Computed values

| Crystal | Space group | Method | Remark | Alloy formation enthalpy from the C2/m parent compounds BaHfP2O8 and BaHfAs2O8 [meV per atom] |
|---|---|---|---|---|
| HfBaAsPO8 | Cm, No. 8 | mBEEF | doubtful: it includes the strain energy of another functional's geometry | 4.931 |